* AuBa2 (Amm2): GGA-PBEsol calculated band gap Eg 0.0 eV
* ZnBeSi2Sb4 (I-4): HSE cell volume per atom 26 Å³ per atom